r2SCAN meta-GGA run on Na₂MnGeO₄ (Pc) finished: calculated largest energy gap near the Fermi level = 1.422 eV, calculated energy gap between occupied and unoccupied states = 1.422 eV